C10H20CaN2O8S2 (No. 2)
functional: r²SCAN+rVV10 and r²SCAN
strongest infrared line: 3415 cm-1
strongest infrared line's intensity: 1637 km/mol
total infrared intensity: 11023 km/mol
highest polar longitudinal frequency: 3428 cm-1

rhombohedral Ca3SiO5 (R3m)
functional: DFT (r2SCAN)
elastic constant (C11): 199 GPa
elastic constant (C12): 86.9 GPa
elastic constant (C13): 60.4 GPa
elastic constant (C33): 172 GPa
elastic constant (C44): 48.6 GPa
elastic constant (C14): -3.4 GPa